Simulation summary

According to DFT-r2SCAN, Ti3Se3S (P63/m) has a magnetic moment of 0.00 μB per atom.

According to DFT-r2SCAN, delta1-MoN has a share of the equilibrium shape on {0001} of 9.7 %.

According to r2SCAN+rVV10, Ag3In2(PO4)3 (C2/c) has a bulk modulus of 103 GPa.

At the r2SCAN+rVV10 level, La2Ni2Zn (Immm) shows a magnetic moment of 0.00 μB per atom.

According to DFT-HSE06, ordered Rb₀.₂₅Na₀.₇₅Li₃GeO₄ (No. 87) has a bulk modulus in HSE06 of 71 GPa, a shear modulus in HSE06 of 36 GPa and a Young's modulus in HSE06 of 91 GPa.

At the DFT-r2SCAN level, a (013) slab of Ca₂GaSnN (No. 11) (remark: perhaps lowered by a distortion) shows a surface energy of 0.63 J/m².

At the DFT-r2SCAN level, Fe₆RhAl (No. 123) shows a density of 7.77 g/cm³, an energy above competing phases of 157 meV/atom, a cohesive energy of 4.76 eV/atom and a states at Fermi level of 0.44 per eV per atom.

According to rev-vdW-DF2, NbSb₇F₄₀ (No. 2) has a calculated band gap of 3.79 eV.